Computed values

formula	space group	case	functional	remark	result
Sr2ZrSnO6	I4/m	-	optB88-vdW	doubtful	hole effective mass (harmonic mean over directions) 2.551 m₀
ordered MgGe0.5Si0.5N2	No. 7	+1.5% strain along [001], no Poisson relaxation	DFT-LDA	-	theoretical energy band gap 3.08 eV